First-principles data

Formula; Symmetry; Theory; Result
Ba2YPt4Sn3; #115; r²SCAN; D(E_F) 0.47 per eV per atom
IrAu3Zn4; #123; r²SCAN; "average Bader charge of Ir -0.73 e; average Bader charge of Au -0.59 e; average Bader charge of Zn 0.63 e"
YCuZnIn; #216; r²SCAN; "plasma frequency ω_p 5.82 eV; RMS Fermi velocity 9.59 ×10⁵ m/s; resistivity–mean free path product (ρλ) 14.0 ×10⁻¹⁶ Ω m²"
Ba4Ta2WO12; #160; r²SCAN; conduction-band effective mass 1.60 mₑ
CoRhAs; Pnma; r²SCAN; net magnetization 0.3 μB/atom
Cs3ScSe3; #12; r²SCAN+rVV10; "closest Sc–Se contact distance 2.52 Å; closest Cs–Se contact distance 3.47 Å"
Pd3CuSb; #11; r²SCAN; formation energy -0.3 eV/atom
Hg2Mo2TeO9; #14; r²SCAN; "electron effective mass for density of states calculations 12 mₑ; N_c at 300 K 1.1e+21 per cm³; energy separation to the next conduction band 0.00 eV; m_h 1.5 mₑ; effective hole mass for density of states calculations 1.6 mₑ; effective DOS N_v (T = 300 K) 4.9e+19 per cm³"
AgSnSbSe3; #11; r²SCAN with spin–orbit coupling; "valence-band spin splitting Δ_v 0.00 meV; linear-in-k valence-band spin-splitting parameter 0.00 eV Å; spin-orbit-induced spin splitting in the conduction band 0.00 meV; CB spin-splitting coefficient α 0.00 eV Å"
Ta3Ga2C; #213; r²SCAN; "imaginary part of the dielectric constant due to interband transitions at 0.5 eV 81; imaginary part of the dielectric constant due to interband transitions at 0.75 eV 42; imaginary part of the dielectric constant due to interband transitions at 1 eV 27; imaginary part of the dielectric constant due to interband transitions at 1.25 eV 25; imaginary part of the dielectric constant due to interband transitions at 1.5 eV 31; imaginary part of the dielectric constant due to interband transitions at 2 eV 30"
PdAgAu; I4mm; r²SCAN; "plasma frequency ω_p 7.06 eV; RMS Fermi velocity 9.36 ×10⁵ m/s; resistivity–mean free path product (ρλ) 9.80 ×10⁻¹⁶ Ω m²; smallest principal plasma frequency 6.67 eV; plasma frequency along the direction where it is highest 7.25 eV; ρλ product along the best axis 8.82 ×10⁻¹⁶ Ω m²"
Li5Fe2(CO3)2(PO4)2; P1; r²SCAN+U; "electron effective mass for density of states calculations 25 mₑ; N_c at 300 K 3.2e+21 per cm³; ΔE to next CB (same spin) 0.02 eV; m_h 18 mₑ; effective hole mass for density of states calculations 11 mₑ; effective DOS N_v (T = 300 K) 9.6e+20 per cm³"